Computed values

With r2SCAN+rVV10 with HSE06 band edges, we obtain for a Zr-for-Sc substitution (Zr(Sc)) in ScSb3Te6 in R-3m (defect formation energy minimized over growth conditions) (remark: further charges may be stable) an E_form at the VBM (q = +1) of 0.04 eV and an E_form at the VBM (q = 0) of 0.95 eV. With r²SCAN, we obtain for a (001)-oriented surface of BiCaO2F in P21/m (outermost layer Bi, subsurface O) a surface relaxation Δz of the outer Bi atoms (relative to the slab center, outward positive) of -0.07 angstrom. Calculations on the (11-1) surface of Co3AsO8 in C2/m (ending in CoAsO4 over 2 O, from the bulk band edges) with r2SCAN+U yield an E_vac − E_VBM of 7.19 eV. Calculations on a (110)-oriented surface of ordered Mg0.2Cd0.8S in I-4 (outermost layer half a plane of S, subsurface Cd, S and Cd) with r2SCAN+rVV10 yield an energy of filled surface states above the top of the valence band of 1.26 eV and a direction-averaged surface stress (tensile positive) of 0.1 N/m. With r2SCAN with HSE06 band edges, we obtain for K on Ba's site in BaAl(BO3)F2 in P-62c (remark: further charges may be stable) a number of unpaired spins in charge state 0 of 1 and a number of unpaired spins in charge state -1 of 0.00. Calculations on an As-for-Si substitution (As(Si)) in beta-Ca2SiO4 with r2SCAN with HSE06 band edges yield a FWHM at 300 K of the luminescence from hole capture by a centre of charge -1 of 0.84 eV. With r²SCAN, we obtain for a (101)-oriented surface of Ga2GeSe in I-42d (outermost layer half a plane of Ga, subsurface Se, from the bulk band edges) a CBM depth below vacuum of 4.13 eV. Calculations on a (001)-oriented surface of Au2SrSiSe4 in I222 (outermost layer 2 Se, subsurface SrAu2Si) with r2SCAN+rVV10 yield a direction-averaged surface stress (tensile positive) of 0.6 N/m. Calculations on a (001)-oriented surface of Sr2Sb2O2S3 in C2/m (outermost layer half a plane of S, subsurface Sb, from the bulk band edges) with HSE06 yield an E_vac − E_VBM of 5.39 eV. Calculations on a Dy vacancy (V(Dy)) in DyNaSe2 in R-3m with r2SCAN+rVV10 with HSE06 band edges (remark: further charges may be stable) yield a zero-phonon line energy E_ZPL for capture of an electron by the defect with charge -2 of 1.42 eV, a d_FC (electron capture, initial charge state -2) of 0.48 eV, a mean phonon energy ħω for electron capture at q = -2 of 19 meV, a lower limit of the Huang-Rhys parameter for electron capture at q = -2 of 25.0, a classical barrier for nonradiative electron capture in the -2 charge state of 0.47 eV and an emission peak energy for radiative electron capture in charge state -2 of 0.94 eV. With r2SCAN+rVV10 with HSE06 band edges, we obtain for a N-for-Se substitution (N(Se)) in InBa3Se4Br in I4/mcm (defect formation energy minimized over growth conditions) a defect formation energy at mid-gap of 3.23 eV. With r2SCAN+rVV10, we obtain for the (010) surface of In3AsSe2S in Pmn21 (ending in In over Se) a calculated band gap energy at the crystal face of 0.33 eV.